Calculated properties

Q: What does r²SCAN give for trigonal ThC (P-3m1)?
A: The shear modulus G is 55 GPa and the elastic modulus is 144 GPa.

Task: estimate the r2SCAN+rVV10 result for KLiS (P4/nmm).
Answer: shear modulus G 19 GPa and elastic modulus 49 GPa

Task: estimate the r2SCAN+rVV10 result for rhombohedral CsRb2TlAt4 (R-3m).
Answer: shear modulus G 5 GPa and elastic modulus 14 GPa

Task: estimate the r2SCAN+rVV10 result for tetragonal Cs2TlGaO4 (I-4).
Answer: shear modulus G 20 GPa and elastic modulus 54 GPa

Q: What does r2SCAN+rVV10 give for trigonal Ti2SnSe6 (P-31m)?
A: The shear modulus G is 18 GPa and the elastic modulus is 46 GPa.

Q: What does r²SCAN give for tetragonal Ba2Fe3PdAs4 (P42/mcm)?
A: The shear modulus G is 32 GPa and the elastic modulus is 81 GPa.

Q: What does r2SCAN+rVV10 give for tetragonal MgTe (P4/nmm)?
A: The shear modulus G is 12 GPa and the elastic modulus is 28 GPa.

Task: estimate the r²SCAN result for orthorhombic WSi2B2 (Aea2).
Answer: shear modulus G 157 GPa and elastic modulus 384 GPa

Q: What does r²SCAN give for Mg2ZnO3 (P-3m1)?
A: The shear modulus G is 104 GPa and the elastic modulus is 261 GPa.

Q: What does r²SCAN give for triclinic Cu15O12(AsO4)2 (P-1)?
A: The shear modulus G is 38 GPa and the elastic modulus is 104 GPa.

Q: What does r²SCAN give for ZrMoBC (Cmcm)?
A: The shear modulus G is 183 GPa and the elastic modulus is 446 GPa.

Task: estimate the r²SCAN result for rhombohedral SrLuMgZr2N5 (R3m).
Answer: shear modulus G 117 GPa and elastic modulus 286 GPa

Q: What does r²SCAN give for trigonal Zn2GaMoO5 (P3m1)?
A: The shear modulus G is 40 GPa and the elastic modulus is 113 GPa.

Q: What does r²SCAN give for Mn2Co4AlSi (P4/mmm)?
A: The shear modulus G is 129 GPa and the elastic modulus is 322 GPa.

Q: What does r²SCAN give for hexagonal MnGe (P63/mmc)?
A: The shear modulus G is 40 GPa and the elastic modulus is 105 GPa.

Task: estimate the r2SCAN+D4 result for trigonal Bi4As2Te3 (P-3m1).
Answer: shear modulus G 21 GPa and elastic modulus 52 GPa

Task: estimate the r2SCAN+U result for monoclinic KSr2Ni2O6 (C2/c).
Answer: shear modulus G 63 GPa and elastic modulus 160 GPa

Q: What does r2SCAN+U give for orthorhombic ZnFeVO4 (Imma)?
A: The shear modulus G is 71 GPa and the elastic modulus is 188 GPa.

Task: estimate the r²SCAN result for orthorhombic CaSc2O4 (Pnma).
Answer: shear modulus G 92 GPa and elastic modulus 231 GPa

Task: estimate the PBEsol result for orthorhombic Ti2VGa (Cmcm).
Answer: shear modulus G 56 GPa and elastic modulus 148 GPa

Task: estimate the r2SCAN+U result for trigonal CuMn2InO4 (P-3m1).
Answer: shear modulus G 30 GPa and elastic modulus 83 GPa

Q: What does r2SCAN+U give for orthorhombic MgVO3 (Cmcm)?
A: The shear modulus G is 37 GPa and the elastic modulus is 100 GPa.

Task: estimate the r²SCAN result for TaRe2Si (Fm-3m).
Answer: shear modulus G 118 GPa and elastic modulus 314 GPa

Q: What does r²SCAN give for monoclinic BaIrO4 (Pm)?
A: The shear modulus G is 35 GPa and the elastic modulus is 91 GPa.

Q: What does r²SCAN give for ScPtZn2 (Fm-3m)?
A: The shear modulus G is 44 GPa and the elastic modulus is 120 GPa.

Task: estimate the r2SCAN+rVV10 result for tetragonal MgIn2SnP4 (I-42m).
Answer: shear modulus G 31 GPa and elastic modulus 81 GPa

Q: What does r2SCAN+rVV10 give for SrGa2BiAs (C2/m)?
A: The shear modulus G is 31 GPa and the elastic modulus is 77 GPa.

Q: What does r2SCAN+rVV10 give for orthorhombic Mg2Cd4Ge3 (Immm)?
A: The shear modulus G is 28 GPa and the elastic modulus is 73 GPa.

Task: estimate the r2SCAN+U result for rhombohedral Co2CrOsO6 (R-3).
Answer: shear modulus G 99 GPa and elastic modulus 256 GPa

Task: estimate the r2SCAN+U result for trigonal Cu4FeGa3Rh2O11 (P3m1).
Answer: shear modulus G 53 GPa and elastic modulus 144 GPa

Task: estimate the r²SCAN result for LaNiRhAl5 (Imm2).
Answer: shear modulus G 59 GPa and elastic modulus 147 GPa

Q: What does r2SCAN+rVV10 give for orthorhombic La2Th2Pu (Immm)?
A: The shear modulus G is 24.1 GPa and the elastic modulus is 58 GPa.